Simulation summary

GaN(0001)–Al2O3 interface structure, N atom (bonded to 4 Ga at 1.90 to 1.95 Å; 3.2 Å from the defect's centre; 1.7 Å into the GaN from the interface at the Ga face (0001) of GaN) at an N vacancy with added O (charge +1; 1.5 Å into the GaN from the interface at the Ga face (0001) of GaN) in a stack by PBEsol ΔSCF on HSE06 geometries (remark: atoms' shifts narrowly missed their lab check; one small model of the interface; the glass has partly ordered) -> N 1s core-level shift relative to the same atom in the defect-free structure 0.47 eV, N 1s initial-state shift referenced to the same atom without the defect 0.48 eV, ΔE_B^final(N 1s), screening term only, vs. the same atom without the defect -0.01 eV
α-cristobalite SiO2(101) with a single-silanol density of 4.9 nm⁻², band of the Si-O stretch of OH bonded to Si (mixed with the bend of OH bonded to Si; motion of the slab's own bonds; 6 modes per cell) at the reacting site before the step O-H* + SiMe3(NEt2) → O-SiMe2(NEt2)* + CH4, 1.6 nm² cell by GGA-PBEsol (remark: not checked against measurements) -> infrared band strength per cell for out-of-plane polarisation 380 km/mol
cubic Sc2O3 [Ia-3], interstitial N by DD-RSH-CAM (remark: a lower state may be missing; the guest may have taken a host atom's site; a further charge may be stable; this method missed its lab check) -> q_min (lowest stable charge state) -3 e
SiHMe3 adsorbed on bare bixbyite Y2O3(111), coverage 0.52 per nm², reacted: split into SiC3H9 (on O) and H (on Y), 1 Si-H bond opened by RPBE-D3//r2SCAN+rVV10 (remark: not checked against measurements; other products may be lower) -> reactive adsorption energy relative to the gas-phase molecule (negative = exothermic) -1.71 eV